DFT results

1. Pt₂Si (I4/mmm), substitutional antimony impurity at the platinum site, 25% Sb doping: DFT (LDA) density of states within about 0.4 eV of the Fermi level 0.406 states/eV per atom
2. Nb₂Pt₉Au (P4/mmm), neutral hydrogen at an interstitial site, 24-atom supercell: r²SCAN+SOC density of states within about 0.4 eV of the Fermi level 0.405 states/eV per atom
3. PtNi2Cu3Al6 (Fmm2), Au substituting for Cu (next to 8 Al, 4 Cu and 2 Ni), 1 in 6: MS-B86bl density of states within about 0.4 eV of the Fermi level 0.242 states/eV per atom
4. CuAg₃In₄Te₈ (Cm): DFT (r2SCAN) density of states within about 0.4 eV of the Fermi level 0.076 states/eV per atom, energy of mixing from AgInTe2 and CuInTe2 in the Pmn21 structure 1.325 meV/atom